GaInSSe in P3m1, trigonal; PBE+D3(BJ); unit-cell parameter a: 3.804 angstrom; unit-cell edge length c: 16.05 angstrom; ρ: 4.880 g/cm^3; average nearest-neighbor distance: 2.512 angstrom; average layer spacing d$_{avg}$: 8.025 angstrom
HfNbTe$_{4}$ in P-6m2, hexagonal; rev-vdW-DF2; unit-cell parameter a: 3.777 angstrom; unit-cell edge length c: 13.86 angstrom